Calculated properties

Ba-Zn-Ga compound BaZnGa [P6<sub>3</sub>/mmc] by DFT-PBEsol -> lowest optical phonon at the zone centre (negative if imaginary) 53.62 cm⁻¹
Mn-Pt-Cu-Al compound MnPtCuAl [F-43m], (110) facet, 10.6 Å film by DFT-HSE06 (remark: doubtful: it includes the strain energy of another functional's geometry) -> surface energy 1.3 J/m²
barium zirconium tin oxide (Ba<sub>2</sub>ZrSnO<sub>6</sub>) [Fm-3m] by DFT-r2SCAN -> bulk modulus 162 GPa
S<sub>2</sub>SeTe<sub>2</sub>Zn<sub>5</sub> [I-4m2], (100) facet, 6.1 Å film by DFT-HSE06 -> mean distance to the nearest neighbour 2.413 Å, distance between the film's outermost nuclei 4.714 Å, shortest distance between two atoms 2.304 Å
A15 IrMo<sub>3</sub>, substitutional Hf impurity at the Mo site, 8.33% Hf by DFT-HSE06 (remark: doubtful) -> density of states within about 0.4 eV of the Fermi level 0.843 states/eV per atom
Mo<sub>3</sub>NbS<sub>2</sub>Se<sub>6</sub> [P3m1], neutral Mo self-interstitial, 36-atom cell by DFT (LDA) -> density of states within about 0.4 eV of the Fermi level 0.271 states/eV per atom
Sr-Zn-Al compound Sr<sub>2</sub>ZnAl<sub>3</sub> [Cm] by r²SCAN+D3(BJ) -> density of states within about 0.2 eV of the Fermi level 0.376 states/eV per atom
Al<sub>3</sub>As<sub>6</sub>B<sub>2</sub>In [P1], substitutional Ga impurity at the Al site (site 2 of 3), 1 in 6 by DFT-r2SCAN -> lattice constant a 3.856 Å, lattice constant b 6.694 Å, lattice constant c 10.38 Å, mean distance from the doped site to its 4 nearest neighbours 2.418 Å, change in volume per atom -0.058 %
S<sub>6</sub>Se<sub>2</sub>Sn<sub>3</sub>Ta, nanosheet by DFT-HSE06 (remark: doubtful) -> work function 5.4 eV
CrIrAl2 [Fm-3m] by DFT-PBEsol -> net magnetic moment 0.7 μB per atom
Er-Zn compound ErZn, slab model of the (110) surface, about 7 Å thick, with Y for the outermost Er by DFT-HSE06 -> theoretical band gap 0.0 eV
Nb-Ir compound NbIr [Pmma], substitutional Ga impurity at the Ir site (site 1 of 2), 1 in 12 by AM05 (remark: doubtful: it includes the strain energy of another functional's geometry) -> substitution energy 0.4 eV
Ba-Cu-In compound BaCu<sub>2</sub>In [R-3m], (11-20) facet, 6.7 Å film by DFT-PBEsol -> surface energy 0.9 J/m²
zinc-blende OZn by DFT-HSE06 -> theoretical widest gap near the Fermi level 2.385 eV, theoretical gap between filled and empty levels 2.385 eV [experimental value: band gap 3.27 eV (zinc blende)]
niobium manganese arsenide (NbMnAs) [P-62m], (10-10) facet, 22.3 Å film by HSE12s (remark: not the ground state; doubtful: it includes the strain energy of another functional's geometry) -> surface energy 1.4 J/m²
LaAg8Zn4 [C2/m], neutral Ag-on-Zn antisite, 26-atom cell by DFT-r2SCAN -> mean outward shift of the defect site's first shell of neighbours 0.045 Å, largest shift of a host atom 0.068 Å